DFT results

Task: estimate the LDA result for the (010) surface of Ti6CoCu5 (space group Cmm2) (12.9 Å film).
Answer: work function 4.45 eV

Q: What does r²SCAN+rVV10 give for Zr3Fe2Cu(101) surface (space group P4/mmm, no. 123) (8.9 Å thick layer)?
A: The work function is 3.78 eV.

Q: What does r²SCAN+D3(BJ) give for the (100) surface of LaPt3Sb (space group I4mm) (12.5 Å film)?
A: The work function is 3.79 eV.

Q: What does PBEsol give for Ba2Pt6GaAs(11-20) surface (space group R-3m, no. 166) (10.0 Å thick layer)?
A: The work function is 4.38 eV.

Task: estimate the PBEsol result for ordered TaW0.2Mo0.8(110) surface (space group P4/mmm, no. 123) (9.0 Å thick layer).
Answer: work function 4.70 eV

Q: What does HSE06 give for the (110) surface of MgTiCuIn (space group P4mm) (6.4 Å film)?
A: The work function is 3.90 eV.

Task: estimate the HSE06 result for the neutral carbon vacancy (VC) in a sheet of Sc2CF2 (35-atom supercell).
Answer: work function 3.14 eV

Q: What does PBEsol give for the (100) surface of TaWAu (space group P4/nmm) (8.2 Å film)?
A: The work function is 4.35 eV.

Q: What does HSE06 give for Nb2Si(100) surface (space group I4/mcm, no. 140) (6.1 Å thick layer)?
A: The work function is 3.38 eV.

Q: What does PBEsol give for Ca3AgIn2(110) surface (space group P4/mmm, no. 123) (5.2 Å thick layer)?
A: The work function is 2.97 eV.

Task: estimate the PBEsol result for SrAu2Ga(10-10) surface (space group P6_3/mmc, no. 194) (11.7 Å thick layer).
Answer: work function 3.46 eV

Q: What does GAM give for Pd2NiAu(110) surface (space group P4/mmm, no. 123) (3.9 Å thick layer)?
A: The work function is 4.92 eV.

Q: What does HSE06 give for Y3Fe4Ga4(001) surface (space group I-43m, no. 217) (7.3 Å thick layer) (remark: doubtful)?
A: The work function is 4.51 eV.

Q: What does r²SCAN give for Zr2Ag3(100) surface (space group P4/nmm, no. 129) (3.5 Å thick layer)?
A: The work function is 3.74 eV.

Q: What does HSE12s give for Fe4Pt2Pd3(100) surface (space group C2/m, no. 12) (16.0 Å thick layer)?
A: The work function is 4.22 eV.

Q: What does PBEsol give for Ti3Pt2PdZn2Al(010) surface (space group Amm2, no. 38) (12.8 Å thick layer)?
A: The work function is 4.49 eV.